bilayer with MgBr2 on top of MgPSe3 by r2SCAN+rVV10 with HSE06 band edges -> conduction band offset ΔEc (positive if lower in MgPSe3) 1.39 eV
P-6m2 MoP(0001) on Fm-3m CeO2(111) by r2SCAN+rVV10 with HSE06 band edges (remark: this method failed a lab check: a barrier's change between two metals on one substrate) -> Schottky barrier height for electrons 0.737 eV, Schottky barrier height for holes 2.74 eV
KTa0.25Sb0.75O3/NaTaO3 on SrTiO3(001) by a dielectric-dependent hybrid with spin–orbit coupling (remark: this method failed a lab check: barrier for electrons) -> conduction band offset ΔEc (positive if lower in KTa0.25Sb0.75O3) 1.16 eV
Ag2ZnSnS4(103) on HfSiO4(101) by r2SCAN+rVV10 with HSE06 band edges -> valence band offset ΔEv (positive if lower in HfSiO4) 2.80 eV, conduction band offset ΔEc (positive if lower in HfSiO4) -3.16 eV
MgO(100) covered by CoAl(100) by r2SCAN+rVV10 -> minimum distance across the interface d_min 2.02 Å, interface dipole Δ 2.42 eV
P4/mmm MnIr(112) on Pnma Nd2S3(100) by r2SCAN+rVV10 with HSE06 band edges (remark: this method failed a lab check: a barrier's change between two metals on one substrate; 4f levels left out) -> Schottky barrier height for electrons -0.171 eV, Schottky barrier height for holes 1.60 eV
Fd-3m Si(110) on Pbca ZnSb(100) by r2SCAN+rVV10 -> work of separation 1.56 J/m², minimum distance across the interface d_min 2.34 Å, interface dipole Δ 0.535 eV
F-43m BeTe(100) on P63mc KSnAs(10-10) by r2SCAN+rVV10 with HSE06 band edges -> valence band offset ΔEv (positive if lower in KSnAs) -0.704 eV, conduction band offset ΔEc (positive if lower in KSnAs) 0.819 eV
rhombohedral MoS2(0001) covered by AlF3(0001) by r2SCAN+rVV10 -> work of separation 0.176 J/m², minimum distance across the interface d_min 2.94 Å, interface dipole Δ -0.00393 eV
Nd2O2Se(0001) on K2PdCl4(100), fit 2 by r2SCAN+rVV10 with HSE06 band edges (remark: 4f levels left out) -> valence band offset ΔEv (positive if lower in K2PdCl4) 2.46 eV, conduction band offset ΔEc (positive if lower in K2PdCl4) 2.40 eV
Bi(0001) covered by Os(0001) by r2SCAN+rVV10 -> work of separation 1.44 J/m², minimum distance across the interface d_min 2.89 Å, work function of Os minus that of Bi 1.41 eV
Ti2C(100) covered by TiB2(10-12) by r2SCAN+rVV10 -> work of separation 4.69 J/m², minimum distance across the interface d_min 2.05 Å, work function of TiB2 minus that of Ti2C 1.27 eV
Pnma Ni2Si(001) on P63/mmc LiNbO2(0001) by r2SCAN+rVV10 (remark: this method failed a lab check: work of separation) -> work of separation 1.27 J/m²
bilayer with WSeS on top of PtSe2 by HSE06 with r2SCAN's spin-orbit shift -> calculated band gap Eg of PtSe2 1.74 eV, calculated band gap Eg of WSeS 1.90 eV
MnAs(10-10)/CaP(10-10) by r2SCAN+rVV10 with HSE06 band edges (remark: this method failed a lab check: a barrier's change between two metals on one substrate) -> Schottky barrier height for electrons 0.558 eV, Schottky barrier height for holes 0.469 eV
Al5C3N(0001) on ZrSiO4(100) by r2SCAN+rVV10 with HSE06 band edges -> valence band offset ΔEv (positive if lower in ZrSiO4) 4.20 eV, conduction band offset ΔEc (positive if lower in ZrSiO4) 0.00820 eV